Task: estimate the mBJ result for NaIn2GaI4 [P2/m] (remark: doubtful).
Answer: hole mass (harmonic mean over directions) 0.282 m_e

Task: estimate the TM result for ordered Ga0.2Al0.8As0.4Sb0.6 [I-4m2].
Answer: hole mass (harmonic mean over directions) 0.204 m_e

Q: What does r2SCAN give for rock-salt CsF [Fm-3m] (-0.8% uniaxial strain along [001]) (remark: doubtful)?
A: The hole mass (harmonic mean over directions) is 1.895 m_e.

Task: estimate the LDA result for ordered In0.5Al0.5GaSe3 [Cm].
Answer: hole mass (harmonic mean over directions) 0.774 m_e

Q: What does PBEsol give for RbNaPtH2 [R3m] (remark: doubtful: two programs disagree under PBEsol)?
A: The hole mass (harmonic mean over directions) is 5.236 m_e.

Task: estimate the HSE06 result for Sr2YSbO6 [C2/m] (remark: doubtful).
Answer: hole mass (harmonic mean over directions) 2.128 m_e

Q: What does r2SCAN give for Cs3Bi3Se5S [Cm] (remark: doubtful)?
A: The hole mass (harmonic mean over directions) is 1.554 m_e.

Q: What does PBEsol give for RbKAuAs [Ama2] (remark: doubtful)?
A: The hole mass (harmonic mean over directions) is 1.629 m_e.

Q: What does TM give for Cd5HgSTe5 [P3m1] (remark: doubtful: the gap is so narrow that the bands may be inverted)?
A: The hole mass (harmonic mean over directions) is 0.149 m_e.

Task: estimate the TASK result for Ga4NAs2Sb [I-42m].
Answer: hole mass (harmonic mean over directions) 0.198 m_e

Q: What does optB88-vdW give for ordered RbTa0.5Nb0.5S3 [Imm2]?
A: The hole mass (harmonic mean over directions) is 0.911 m_e.

Task: estimate the r2SCAN+D4 result for RbMg4P3 [P4/mmm].
Answer: hole mass (harmonic mean over directions) 0.878 m_e

Task: estimate the HSE06 result for AuGaSe2O8 [C2/m] (remark: doubtful).
Answer: hole mass (harmonic mean over directions) 5.292 m_e

Task: estimate the r2SCAN result for Sr3SiO [Imma].
Answer: hole mass (harmonic mean over directions) 0.138 m_e

Task: estimate the LDA result for Ba2CaPbTe4 [P2/m].
Answer: hole mass (harmonic mean over directions) 0.481 m_e

Q: What does r2SCAN give for ordered In0.25Ga0.75Sb0.25As0.75 [Pm] (remark: doubtful: the gap is so narrow that the bands may be inverted)?
A: The hole mass (harmonic mean over directions) is 0.069 m_e.